Simulation summary

[r²SCAN] Rh2TiSi in I4/mmm: nearest neighbours (Rh–Si) = 2.64 Å, nearest neighbours (Rh–Ti) = 2.64 Å